Calculated properties

- In₇As₅S₃ (space group R3m, #160): r2SCAN+rVV10 net magnetic moment μ 0.0 μB per atom
- Li₂MgPd₂ (space group R3̄m, #166): rev-vdW-DF2 net magnetic moment μ 0.0 μB per atom
- ScGe₂SbSe₅ (space group P3m1, #156): r2SCAN+rVV10 net magnetic moment μ 0.0 μB per atom
- KBaPrTeS₂ (space group Cmcm, #63): r2SCAN+rVV10 (remark: 4f moments left out) net magnetic moment μ 0.0 μB per atom
- Sc₄N₃ (space group R3̄m, #166): r²SCAN net magnetic moment μ 0.0 μB per atom
- NiNb₈PTe₈ (space group C2/m, #12): r2SCAN+rVV10 (remark: the magnetic order is undecided) net magnetic moment μ 0.1 μB per atom
- orthorhombic Bi₂SiO₅ (space group Cmc2₁, #36): r²SCAN net magnetic moment μ 0.0 μB per atom
- NaCuB3Se (space group I4/mmm): r²SCAN net magnetic moment μ 0.0 μB per atom
- ordered Zr₀.₅Ti₀.₅N (space group I4₁/amd, #141): r²SCAN net magnetic moment μ 0.0 μB per atom
- Sr₆MgAl₆HfO₁₈ (space group R3̄, #148): r²SCAN net magnetic moment μ 0.0 μB per atom
- BaCdGaF₇ (space group C2/c, #15): HSE06 net magnetic moment μ 0.0 μB per atom
- MgScN₂ (space group R3̄m, #166): r²SCAN net magnetic moment μ 0.2 μB per atom